Within hybrid DFT (HSE06), near-interface oxygen vacancy in a-ZrO$_2$/a-SiO$_2$ (z = 0.6 Å into a-ZrO$_2$ (z = 0 at interface 2), bonding neighbors: 1 Si, 2 Zr) (remark: one site in one model; the glass itself may hold the carrier; includes a wider rearrangement of the stack; not converged with the cell's size; this method missed its lab check; includes rebonding) is found to have a vertical CTL (-2 → -1) referenced to the VBM of a-ZrO$_2$ of 3.81 eV, an E$_{relax}$ after vertical transition (-2 → -1) of 1.14 eV and a configuration-coordinate difference ΔQ between the -1 and -2 charge states of 6.5 amu^½ Å.